Calculated properties

With r2SCAN meta-GGA, we obtain for the point defect Nb_Ga in monoclinic Ga2O3 (charge +2, on the Ga site with 6 O at 1.94 to 2.07 Å, atom: O with 1 Nb at 1.90 Å and 2 Ga at 1.91 to 2.09 Å, 1.9 Å from the defect) a ground-state Bader charge of O of -1.22 e and a change in O Bader charge relative to the perfect crystal of 0.08 e.

Calculations on the reaction O-InMe2* + H → O-InMe(CH2)* + H2 (hydrogen abstraction by a radical; following O-H* + InMe3 → O-InMe2* + CH4; the grafted In is bonded to one O and one OH of the surface) on α-cristobalite SiO2(101) with 4.9 single silanols per nm² (1.63 nm² cell) with r²SCAN+rVV10 (remark: not checked against measurements) yield a reaction energy from separated reactants to separated products of -0.11 eV, an energy of the adsorbed products relative to the separated reactants, prior to desorption of -0.19 eV and a ΔE_des (gaseous product) of 0.08 eV.

Calculations on an O atom (in OH; bonded to H, and to Si of the surface) of reacted H2O2 (split into O (on Si), OH (on Si) and H2O (with OH from the slab, with no bond to the surface)) on OH/H-terminated Si0.5Ge0.5(100) (OH on Si and H on Ge of each dimer, alternating sides along the row) (at a coverage of 0.82/nm²) with r²SCAN ΔSCF on r²SCAN+rVV10 geometries (remark: one random arrangement of the alloy; other products may be lower) yield an O 1s core-level binding energy (CLBE, from the surface's pre-adsorption vacuum level, aligned to one measured peak) of 536.63 eV.

Calculations on an O atom (bonded to 2 In and 2 Zn at 2.06 to 2.41 Å) in amorphous In-Zn-O with In:Zn = 1:1 (undefected host, quenched structure no. 1) with HSE06 on r²SCAN geometries (remark: such values missed their lab check; a learned potential made the glass) yield a ¹⁷O quadrupolar coupling constant C_Q of -1.49 MHz.

Calculations on two-step thermal ALD of IrSi on the Si termination of IrSi(011) (axis convention b < a < c) with the Ir(CH2CHCH2)(CO)3 half-cycle followed by the Si2H6 half-cycle (doses: 10 Pa for 2 s then 100 Pa for 10 s, with 5 s purges) with a mean-field microkinetic model on r²SCAN+rVV10//rev-vdW-DF2 (worse than guessing on published processes) (remark: this model missed its lab check; growth from the precursor alone may be false; the model has no sink for the precursor's carbon, so any that stays limits growth; unlimited, CVD-like growth from an endless supply of gas, off the film's composition, with solid C favoured) yield a net areal density of Ir atoms added per cycle at 300 °C of 2.3 atoms/nm², a net areal density of Si atoms added per cycle at 300 °C of 3.8 atoms/nm², a net areal density of Ir atoms added per cycle at 400 °C of 20 atoms/nm² and a net areal density of Si atoms added per cycle at 400 °C of 34 atoms/nm².

Calculations on the point defect W_i in monoclinic HfO2 (charge state +2) with r2SCAN meta-GGA (remark: such values missed their lab check, which had only other elements; the frozen core may make Hf's shifts 10 to 20% too large) yield a Hf 4f E_B(defective) − E_B(pristine) in the initial-state picture for an atom 2.5 Å from the defect centre of -0.28 eV, an initial-state ΔE_B(Hf 4f), defective minus perfect crystal, for a single atom 2.8 Å from the defect centre (lower signed value of 2 site types there) of -0.01 eV, an initial-state ΔE_B(Hf 4f) w.r.t. perfect crystal (one atom at r = 2.8 Å from defect center, higher-valued of 2 site types at this r) of 0.32 eV, an initial-state ΔE_B(Hf 4f), defective minus perfect crystal, for a single atom 2.9 Å from the defect centre (lower signed value of 2 site types there) of 0.21 eV, an initial-state ΔE_B(Hf 4f) w.r.t. perfect crystal (one atom at r = 2.9 Å from defect center, higher-valued of 2 site types at this r) of 0.29 eV and a Hf 4f E_B(defective) − E_B(pristine) in the initial-state picture for an atom 3.3 Å from the defect centre of 0.39 eV.

Calculations on an In atom (neighbours O at 2.10, 2.11, 2.12, 2.14 and 2.15 Å; nearest metal In at 3.09 Å) in reduced-density amorphous InGaZnO4 (ρ = 4.75 g cm⁻³) (undefected host, quenched structure no. 7) with r2SCAN meta-GGA (remark: not checked against measurements; a learned potential made the glass) yield an initial-state ΔBE(In 1s) vs. the In mean in the defect-free film of -0.32 eV.

With rev-vdW-DF2, we obtain for the band of the antisymmetric Si-C stretch of CH3 bonded to Si (mixed with the rock of CH3 bonded to Si; 2 modes per cell) at the reacting site after the step Si-H* + SiMe3(NMe2) → Si-SiMe3* + HNMe2 on 4H-SiC(0001) with 1 ML of H atop the surface Si atoms (simulation cell of 1.0 nm²) (remark: the product may have lower forms) a mean internuclear distance r of the bonds taking part in the stretch of 1.894 Å.

Calculations on dissociative ionization of gaseous CoHF into CoH + F⁺ + 2 e⁻ by electron impact with r²SCAN-D4//ωB97X-D3(BJ) (remark: not checked against measurements) yield a thermodynamic threshold (T = 0 K) of 22.46 eV.

With r²SCAN + T-matrix and Boltzmann transport, we obtain for interstitial H in alpha-Al2O3 (R-3c) (charge -1, no free-carrier scattering, 1e20 defects/cm³, averaged over directions) (remark: this method missed its lab check on dopants that give free carriers; the defect's scattering is probably a little low) a lattice contribution to the thermal conductivity at 200 K of 59.6 W/m·K, a lattice contribution to the thermal conductivity at 400 K of 24.2 W/m·K and a lattice contribution to the thermal conductivity at 600 K of 15.9 W/m·K.

With PBE0-D3(BJ)//ωB97X-D3(BJ), we obtain for the gas-phase dissociative electron attachment e⁻ + ZrCpH3 → ZrH3 + Cp⁻ (remark: not checked against measurements) a thermodynamic threshold (T = 0 K) of 2.89 eV.

With transition-state theory on r²SCAN+rVV10, we obtain for the reaction Ru(tmm)(CO)3 → Ru(tmm)(CO)2* + CO (Ru(tmm)(CO)3 = tricarbonyl(trimethylenemethane)ruthenium) on dimerized Si(100)-(2×1) surface saturated with one H atom per dimer atom (1.18 nm² periodic slab, gas held at 10 Pa) (remark: this method missed its lab check on sticking probabilities; with estimated vibrations) an Arrhenius E_a of the reaction from the adsorbed state at 250 °C of 1.72 eV, a log₁₀ of the Arrhenius prefactor for the surface reaction starting from the adsorbed state, in s⁻¹, at 250 °C of 13.8, a base-10 logarithm of the unimolecular rate constant from the adsorbed state in s⁻¹ at 250 °C of -2.8, a log10 k_r (reverse reaction, k_r in s⁻¹) at 250 °C of 3.2 and a log10 of the reaction probability at 250 °C of -17.0.

With scalar-relativistic LDA, we obtain for an isolated Hf⁰–Bi⁰ atom pair (lowest potential curve found, separated-atom asymptote set to zero) (remark: not checked against measurements; lacks spin-orbit coupling, which matters here) a pair potential V(r) at r = 1.2 Å of 144.0 eV, a pair potential V(r) at r = 1.3 Å of 95.00 eV, a pair potential V(r) at r = 1.4 Å of 62.94 eV, a pair potential V(r) at r = 1.5 Å of 41.29 eV, a pair potential V(r) at r = 1.6 Å of 26.80 eV and a pair potential V(r) at r = 1.8 Å of 9.898 eV.

Calculations on the gas-phase reaction GaH2I → GaH + HI with ωB97M-V//PBE0-D3(BJ) (remark: not checked against measurements) yield an enthalpy of activation at 298 K (one step) of 202.9 kJ mol⁻¹, a ΔG‡ (298 K, 1 bar), one step of 200 kJ mol⁻¹, a ΔG‡ (500 K, 1 bar), one step of 198 kJ mol⁻¹ and a ΔG‡ (700 K, 1 bar), one step of 197 kJ mol⁻¹.

Calculations on an O atom (bonded to 1 In and 2 Ga; 2.47 Å from the defect) at an O vacancy holding two H (charge 0; as two H on metals; the missing O was bonded to 3 Ga; nearest metals Ga at 1.8 Å, Ga at 2.0 Å, Ga at 2.4 Å, Ga at 2.8 Å and Zn at 3.2 Å) in a-InGaZnO (In:Ga:Zn = 1:4:1) with r2SCAN meta-GGA (remark: such values missed their lab check; a learned potential made the glass) yield a ¹⁷O quadrupolar coupling constant C_Q of 6.23 MHz and an asymmetry parameter η of the electric field gradient tensor of 0.48.

With r2SCAN meta-GGA, we obtain for GeTe (R3m, rhombohedral) (polar rhombohedral structure, in tension along [0001], other stresses relaxed) a transverse strain ε_⊥ orthogonal to [2-1-10] and the load under an applied tensile strain of 1% of -0.2 %, a transverse strain ε_⊥ orthogonal to [2-1-10] and the load under an applied tensile strain of 2.5% of -0.4 %, a transverse strain ε_⊥ orthogonal to [2-1-10] and the load under an applied tensile strain of 5% of -0.7 %, a transverse strain ε_⊥ orthogonal to [2-1-10] and the load under an applied tensile strain of 6.2% of -0.9 %, a transverse strain ε_⊥ orthogonal to [2-1-10] and the load under an applied tensile strain of 6.9% of -1.0 % and a transverse strain ε_⊥ orthogonal to [2-1-10] and the load under an applied tensile strain of 7.5% of -1.1 %.

Calculations on the hcp Ru(0001) / 4 atomic planes of bcc Mo(110) / hcp Ru(0001) junction (layers given from bottom to top, coincidence supercell of 15:14:15 surface cells, strain ≤ 1.8%, close-packed directions rotated by 11° then 11° from one crystal to the next) with r2SCAN meta-GGA (remark: this method missed its lab check; an idealized interface) yield a work of adhesion between the Mo and the upper Ru of 4.97 J m⁻².

With HSE06 hybrid DFT, we obtain for the point defect Ge_In in bixbyite In2O3 (Ia-3, cubic) (lowest-energy configuration for each charge state) (remark: not checked against measurements) a formation energy relative to the unstrained crystal at -1.5% hydrostatic volume strain, charge +1, Fermi energy at the valence band edge of -170 meV, a formation energy relative to the unstrained crystal at +1.5% hydrostatic volume strain, charge +1, Fermi energy at the valence band edge of 161 meV, a change in defect formation energy at -2% biaxial strain in the (001) plane, most favorable orientation, charge state +1, Fermi level at the VBM of -192 meV, a change in defect formation energy at +2% biaxial strain in the (001) plane, most favorable orientation, charge state +1, Fermi level at the VBM of 252 meV, a change in defect formation energy at -1% strain under uniaxial stress along [110] for charge state +1, most favorable orientation, Fermi level at the VBM of -52 meV and a change in defect formation energy at +1% strain under uniaxial stress along [110] for charge state +1, most favorable orientation, Fermi level at the VBM of 21 meV.

Calculations on the gas-phase reaction SnMe4 + NH3 → SnMe3(NH2) + CH4 with CCSD(T)//PBE0-D3(BJ) (remark: not checked against measurements; the barrier from the reactants' complex may be much higher) yield a one-step barrier height in enthalpy at 298 K with respect to the free reactants of 177.3 kJ mol⁻¹.

With r²SCAN-D4//ωB97X-D3(BJ), we obtain for the product complex for the gas-phase ligand-exchange reaction Al(C2H5)3 + AlH3 → AlH(C2H5)2 + AlH2(C2H5) (singlet state) (remark: not checked against measurements) an enthalpy change from the free reactants at 298 K of -154.0 kJ mol⁻¹.

Calculations on an isolated pair of neutral Fe and Pd atoms (lowest electronic state found, relative to the separate atoms) with scalar-relativistic CCSD(T) (remark: not checked against measurements; less sure, as one determinant describes the pair poorly) yield a pair potential V(r) at r = 1.2 Å of 45.22 eV, a pair potential V(r) at r = 1.5 Å of 10.33 eV and a pair potential V(r) at r = 1.6 Å of 5.473 eV.

With ωB97X-D3(BJ), we obtain for gaseous Co(MeCp)H⁺ (triplet, rearranged, cation of: hydrido(methylcyclopentadienyl)cobalt) a shortest cobalt–carbon distance of 2.158 Å and a shortest cobalt–hydrogen distance of 2.398 Å.

With DD-RSH-CAM, we obtain for the point defect Zr_Al in Al5Y3O12 garnet (Wyckoff 16a site, 6-fold coordinated by O, mean neighbour distance 1.92 Å) (remark: a lower state may be missing; a charge may not be stable; this method missed its lab check on levels) an emission bandwidth at 300 K for hole capture by a center of charge 0 of 0.75 eV.

With r²SCAN+rVV10, we obtain for initially bare wurtzite ZnO(10-10) after replacing 6.0 O per nm² by 2 F apiece (cell area 1.34 nm²) a number of cleaved back bonds in the supercell of 0.0.